DFT results

Within MS-B86bl, Ca₂Ge₃ (C2/m, #12) is found to have a near-Fermi-level density of states (DOS, window half-width ≈ 0.2 eV) of 0.512 states/eV per atom. chalcopyrite CuBS₂ was studied in DFT-r2SCAN, where its G_VRH equals 69.19 GPa, its isotropic Young's modulus in the Voigt–Reuss–Hill (VRH) scheme equals 174.7 GPa, its elastic stiffness constant C11 equals 187.7 GPa, its elastic stiffness constant C12 equals 87.78 GPa, its elastic stiffness constant C13 equals 93.22 GPa and its elastic stiffness constant C33 equals 179.1 GPa.